We ran r2SCAN+U on the (100) facet of O₄SiV₂ [Pnma] (terminated by V over 2 O, from the bulk band edges) and found that its E_vac − E_CBM is 0.98 eV.